First-principles data

Formula, System, Method, Remark, 0 K thermochemical limit for the reaction [eV]
gas-phase dissociative electron attachment e⁻ + MeOH → CH3⁻ + OH, parent molecule: methanol, CCSD(T)//ωB97X-D3(BJ), not checked against measurements, 3.81
the gas-phase dissociative ionization e⁻ + WBr6 → WBr5 + Br⁺ + 2 e⁻, -, B2GP-PLYP-D3(BJ)//ωB97X-D3(BJ), "not checked against measurements; includes a large, rough spin-orbit shift", 13.36
the gas-phase dissociative ionization e⁻ + Mo(CO)(N2) → Mo(N2)⁺ + CO + 2 e⁻, -, B2GP-PLYP-D3(BJ)//ωB97X-D3(BJ), not checked against measurements; a ground state's spin is unsure, 7.54
EI fragmentation TiO(OH) + e⁻ → [OH]⁺ + TiO + 2e⁻ (gas phase), -, PBE0-D3(BJ)//ωB97X-D3(BJ), not checked against measurements, 17.40
the gas-phase ion-pair formation e⁻ + GaH2I → GaHI⁺ + H⁻ + e⁻, -, r²SCAN-D4//ωB97X-D3(BJ), not checked against measurements, 9.76
reaction TeO2F2(g) + e⁻ → TeOF2(g) + O⁻(g), -, PBE0-D3(BJ)//ωB97X-D3(BJ), not checked against measurements, 0.39
gas-phase dissociative electron attachment e⁻ + SiEt2Cl → SiEtCl⁻ + C2H5, -, CCSD(T)//ωB97X-D3(BJ), not checked against measurements, 1.33
gas-phase dissociative ionization e⁻ + Ni(acac) → Ni⁺ + acac + 2 e⁻, acac: acetylacetonato, r²SCAN-D4//ωB97X-D3(BJ), not checked against measurements, 12.40
the gas-phase dissociative ionization e⁻ + Ir(acac)(CO) → Ir(acac) + CO⁺ + 2 e⁻, acac: acetylacetonato, r²SCAN-D4//ωB97X-D3(BJ), not checked against measurements, 17.27
gas-phase ion-pair formation e⁻ + TeCl(NEtMe) → TeCl⁻ + NEtMe⁺ (rearranged) + e⁻, -, CCSD(T)//ωB97X-D3(BJ), not checked against measurements, 4.92
gas-phase dissociative ionization e⁻ + NC4H8 → C4H7N⁺ (SMILES C1=NCCC1) + H + 2 e⁻, parent molecule: the neutral radical of the pyrrolidino ligand, CCSD(T)//ωB97X-D3(BJ), not checked against measurements, 10.43
"dissociative electron ionisation of an isolated Te(CF3)Cl molecule giving neutral Te(CF3), Cl⁺ and 2 outgoing electrons", -, PBE0-D3(BJ)//ωB97X-D3(BJ), not checked against measurements, 15.56